DFT-r2SCAN run on a-InGaZnO4 at a low density of 4.75 g/cm³, In atom (bonded to 5 O at 2.01 to 2.42 Å), pristine structure from quench run 5 (remark: such values missed their lab check, which had only other elements; a learned potential made the glass) finished: quadrupole coupling C_Q of ¹¹⁵In = 287 MHz, field-gradient asymmetry η = 0.78